Computed values

Q: What does DFT-r2SCAN give for a (310)-oriented surface of Ru2O5 (ruthenium oxide) [C2/c, No. 15]?
A: The surface energy σ is 1.19 J/m².

Q: What does r2SCAN+rVV10 give for a (0001)-oriented surface of Tb2SI2 [R-3m, No. 166]?
A: The surface energy σ is 0.13 J/m².

Q: What does DFT-r2SCAN give for a (201)-oriented surface of NbV5In2 intermetallic [P-4m2, No. 115]?
A: The surface energy σ is 1.95 J/m².

Q: What does r2SCAN+rVV10 give for the (011) surface of CuSO4·5H2O [P-1]?
A: The surface energy σ is 0.33 J/m².

Task: estimate the DFT-r2SCAN result for a (10-2)-oriented surface of Co2SiB [P2_1, No. 4].
Answer: surface energy σ 2.15 J/m²

Q: What does DFT-r2SCAN give for a (10-10)-oriented surface of Ta4MnC3 (tantalum manganese carbide) [P6_3/mmc, No. 194]?
A: The surface energy σ is 2.42 J/m².

Q: What does DFT-r2SCAN give for a (210)-oriented surface of FeCo2Ga4 intermetallic [P4/mmm, No. 123]?
A: The surface energy σ is 1.62 J/m².

Task: estimate the DFT-r2SCAN result for a (301)-oriented surface of Mn2NiAu intermetallic [I4/mmm, No. 139].
Answer: surface energy σ 1.58 J/m²

Task: estimate the DFT-r2SCAN result for the (10-1) surface of Sr3Ca5Mn8O24 [Pm] (remark: may be polar).
Answer: surface energy σ 1.36 J/m²

Q: What does DFT-r2SCAN give for a (11-20)-oriented surface of NaClF2 [R-3m, No. 166]?
A: The surface energy σ is 0.22 J/m².

Task: estimate the DFT-r2SCAN result for the (210) surface of IrSi [P213].
Answer: surface energy σ 1.77 J/m²

Q: What does DFT-r2SCAN give for a (10-1)-oriented surface of TiNbAs2 (titanium niobium arsenide) [P2_1/m, No. 11]?
A: The surface energy σ is 1.35 J/m².

Task: estimate the DFT-r2SCAN result for a (110)-oriented surface of TiCo7 intermetallic [Fm-3m, No. 225].
Answer: surface energy σ 2.66 J/m²

Q: What does r2SCAN+rVV10 give for a (001)-oriented surface of RbCdInBi2 intermetallic [P2_1/m, No. 11]?
A: The surface energy σ is 0.37 J/m².

Task: estimate the DFT-r2SCAN result for a (103)-oriented surface of Mo2Si (molybdenum silicide) [I4/mcm, No. 140].
Answer: surface energy σ 2.79 J/m²

Q: What does DFT-r2SCAN give for a (010)-oriented surface of HfTi2C3 (hafnium titanium carbide) [Immm, No. 71]?
A: The surface energy σ is 1.76 J/m².